With GGA-PBEsol, we obtain for full-Heusler Co₂SnTa a formation enthalpy of -0.16 eV/atom.
Calculations on IrOsPSiTh (No. 129) with r²SCAN yield a formation enthalpy of -1.04 eV/atom.
Calculations on CaRhSi (No. 14) with r²SCAN yield a formation enthalpy of -0.85 eV/atom.
Calculations on GaIPY₃ (No. 156) with r²SCAN yield a formation enthalpy of -1.17 eV/atom.
With rev-vdW-DF2, we obtain for Te2I (C2/m) a formation enthalpy of -0.01 eV/atom.
Calculations on cubic antiperovskite Ba₃BiN with r2SCAN+rVV10 yield a formation enthalpy of -1.02 eV/atom.
Calculations on I₆LuNa₃ (No. 163) with r2SCAN+rVV10 yield a formation enthalpy of -1.48 eV/atom.
With r2SCAN+rVV10, we obtain for Au₂GaSc (No. 225) a formation enthalpy of -0.63 eV/atom.
With r²SCAN, we obtain for RuSiTm (No. 129) a formation enthalpy of -0.90 eV/atom.
Calculations on I₂S₂Ta (No. 2) with r2SCAN+rVV10 yield a formation enthalpy of -0.70 eV/atom.
With GGA-PBE, we obtain for NaCl-type CSc a formation enthalpy of -0.15 eV/atom.
With r²SCAN, we obtain for Ca₃Ni₇Y₂ (No. 164) a formation enthalpy of -0.09 eV/atom.